Calculated properties

Within HSE06 (partly with r²SCAN force constants) + T-matrix and Boltzmann transport, the point defect F$_\text{i}$ in 4H-silicon carbide (4H polytype, charge -1, no free-carrier scattering, 1e20 defects/cm³, averaged over directions) (remark: the same calculation in r2SCAN missed its lab check on dopants that give free carriers; the defect's scattering is probably a little low; from a small supercell, whose images affect the defect strongly) is found to have a phonon thermal conductivity degradation (T = 300 K) of 32 % and an increase in thermal resistivity at room temperature of 1.0 m K/kW.

an isolated neutral H–La atom pair (lowest electronic state found, relative to the separate atoms) was studied in scalar-relativistic ωB97M-V (remark: not checked against measurements), where its pair potential V(r) at r = 1.2 Å equals 3.775 eV, its pair potential V(r) at r = 1.3 Å equals 1.475 eV, its pair potential V(r) at r = 1.4 Å equals -0.106 eV, its pair potential V(r) at r = 1.5 Å equals -1.198 eV and its pair potential V(r) at r = 1.6 Å equals -1.944 eV.